Simulation summary

Crystal & Space group & Case & Theory & Remark & Energy of formation [eV] \\
\hline
Mg2IrAl3 & P63/mmc & neutral Ir-on-Al antisite, 36-atom cell, from the pure elements & r²SCAN & - & -0.94 \\
Ta3NbC2N2 & P-6m2, #187 & neutral C vacancy, pure-element reservoirs, 32-atom supercell & PET-OMat-S (machine-learned potential) & - & 1.76 \\
SnGe3Si10 & Cm, #8 & neutral antisite Sn on the Ge sublattice (site 2 of 3), pure-element reservoirs, 28-atom supercell & PET-MAD-S 1.6 (machine-learned potential) & - & 0.44 \\
CaAuAl & P31m, #157 & neutral Ca vacancy, pure-element reservoirs, 27-atom supercell & HSE06 & doubtful: it includes the strain energy of another functional's geometry & 2.26 \\
Ba2Au3Sn4As & P-4m2 & neutral As-on-Sn antisite (site 3 of 3), 30-atom cell, from the pure elements & r²SCAN+SOC & doubtful: it includes the strain energy of another functional's geometry & 0.27 \\
ScZrSi & P4/nmm, #129 & neutral Sc vacancy, pure-element reservoirs, 24-atom supercell & MACE-MPA-0 (machine-learned potential) & - & 3.13 \\
Cs2AuCdO & P-1, #2 & neutral antisite Au on the Cd sublattice, pure-element reservoirs, 30-atom supercell & PET-OMAD-S (machine-learned potential) & - & 0.36 \\
Ba2Ag3InAl4 & P-4m2 & neutral Ba vacancy, 30-atom cell, from the pure elements & r²SCAN & - & 3.34 \\
Ga4NP2As & P-4m2 & neutral Ga-on-As antisite, 32-atom cell, from the pure elements & SevenNet-l3i5+D3(BJ) (machine-learned potential) & - & 1.09 \\
Ta4Cr9 & R-3m, #166 & neutral Ta vacancy (16-fold site), supercell of 52 atoms, under chromium-rich conditions & PET-OMat-S (machine-learned potential) & - & 4.37 \\
NbSi4C5 & P3m1, #156 & neutral C vacancy (site 5 of 5), pure-element reservoirs, 70-atom supercell & MACE-MPA-0 (machine-learned potential) & - & 3.24 \\
Mg6CuGaO8 & P4/mmm & neutral Cu-on-Mg antisite (site 1 of 3), 32-atom cell, from the pure elements & PET-MAD-S 1.6 (machine-learned potential) & - & 4.37 \\
TaNb7 & I4/mmm & neutral Nb vacancy (site 1 of 3), 32-atom cell, Ta-rich & r²SCAN+rVV10+SOC & - & 3.18 \\
CaY2HfAs4 & P2/m, #10 & neutral Y vacancy (site 1 of 2), pure-element reservoirs, 32-atom supercell & HSE06 & doubtful: it includes the strain energy of another functional's geometry & 6.24 \\
Zn2In3 & P63/mmc, #194 & neutral antisite In on the Zn sublattice, supercell of 30 atoms, under zinc-rich conditions & PBEsol & doubtful & 0.07 \\
Y2TaPd9 & P4/mmm, #123 & neutral antisite Ta on the Pd sublattice (site 4 of 4), pure-element reservoirs, 24-atom supercell & r²SCAN+rVV10+SOC & doubtful: it includes the strain energy of another functional's geometry & 2.31 \\
Hg2ZnSe3 & P3m1, #156 & neutral Hg vacancy (site 1 of 2), pure-element reservoirs, 24-atom supercell & SCAN & doubtful: it includes the strain energy of another functional's geometry & 1.88 \\
HfZrS2Te2 & - & neutral Zr vacancy in a sheet, pure-element reservoirs, 36-atom supercell & HSE06 & doubtful: it includes the strain energy of another functional's geometry & 7.16 \\
Zn3S2Te & R3m & neutral O interstitial, 24-atom cell, from the pure elements & r²SCAN & - & -0.31 \\
Ba2Pt3PdZn4 & P-4m2, #115 & neutral antisite Zn on the Pt sublattice (4-fold site), pure-element reservoirs, 30-atom supercell & vdW-DF & doubtful: it includes the strain energy of another functional's geometry & 1.29 \\
Ga7AlSe5S3 & P3m1, #156 & neutral S vacancy (site 2 of 3), pure-element reservoirs, 48-atom supercell & PET-OMat-S+D3(BJ) (machine-learned potential) & - & 3.24 \\
ZnAl4GeN6 & Cm, #8 & neutral antisite Zn on the Al sublattice (site 2 of 2), pure-element reservoirs, 36-atom supercell & WC & doubtful: it includes the strain energy of another functional's geometry & 4.34 \\
TcF2Cl2 & Cmmm, #65 & neutral Cl vacancy, pure-element reservoirs, 30-atom supercell & rev-vdW-DF2 & doubtful: it includes the strain energy of another functional's geometry & 3.01 \\
Zr4CuC2 & Cmcm & neutral B interstitial, 28-atom cell, from the pure elements & PBEsol & - & 0.85 \\